Computed values

* SrTiO3-based perovskite alloy with 2 Bi on the Sr sublattice and 2 Sc on the Ti sublattice per 8 formula units, one quasi-random cell, stress-free, space group Cc, pseudocubic axes a ≤ b ≤ c: PBEsol on r2SCAN+rVV10 geometries (remark: not checked against measurements) site-averaged aa component of the Bi Born effective charge tensor 4.63 e, mean bismuth dynamical effective charge along the b axis 4.17 e, mean Bi Born charge Z* parallel to the c axis 4.17 e, site-averaged aa component of the Sr Born effective charge tensor 2.48 e, mean strontium dynamical effective charge along the b axis 2.67 e, mean Sr Born charge Z* parallel to the c axis 2.67 e